First-principles data

One He atom in amorphous-phase Al2SiO5 (at one cell's bottleneck, in a ring of 3 Al, 3 Si and 6 O atoms, centred 1.84 Å from the nearest atom of the undisturbed glass, closest contact He to O 2.15 Å) was studied in transition-state theory on r2SCAN+rVV10 (remark: not checked against measurements; a learned potential made the glass; uncertain by an order of magnitude or more; a real film may be far more permeable), where its log10 permeability coefficient (mol m⁻¹ s⁻¹ Pa⁻¹) for that cell at 25 °C, dilute gas equals -28.2, its log10 permeability coefficient (mol m⁻¹ s⁻¹ Pa⁻¹) for that cell at 200 °C, dilute gas equals -22.7, its log10 permeability coefficient (mol m⁻¹ s⁻¹ Pa⁻¹) for that cell at 400 °C, dilute gas equals -19.9 and its log10 permeability coefficient (mol m⁻¹ s⁻¹ Pa⁻¹) for that cell at 900 °C, dilute gas equals -17.1.
Within HSE, an O vacancy near the interface of monoclinic HfO2(001) on amorphous SiO2 (1.9 Å into the amorphous SiO2 from interface 2, at a site bonded to 2 Si) (remark: one site in one model) is found to have a net spin moment, q = +1 of 1 μ_B, a R_min(Si-Si) across the vacancy (charge +1) of 2.79 Å and a largest local magnetic moment by Hirshfeld analysis, on Si, charge state +1 of 0.34 μ_B.